We ran r2SCAN on BaAl(BO3)F2 [P63/m] and found that its bulk modulus is 79 GPa. We ran r2SCAN on KBBr3 [P21/c, #14] and found that its bulk modulus is 12 GPa. We ran r2SCAN+rVV10 on ZrKS2F [Pnma, #62] and found that its bulk modulus is 47 GPa. When Y2S3 [Pnma] is calculated with r2SCAN, the bulk modulus is 83 GPa. When the scandium bismuth selenide Sc5Bi4Se [I4/mmm, #139] is calculated with r2SCAN, the bulk modulus is 66 GPa. We ran r2SCAN on Mo [Im-3m] and found that its bulk modulus is 274 GPa. As measured, it has a bulk modulus of 272.5 GPa (298 K, isothermal). When the zirconium titanium carbide Zr2TiC3 [P-3m1, #164] is calculated with r2SCAN, the bulk modulus is 237 GPa. We ran r2SCAN on the yttrium rhodium boride YRh3B2 [P6/mmm, #191] (spin polarisation off) and found that its bulk modulus is 225 GPa.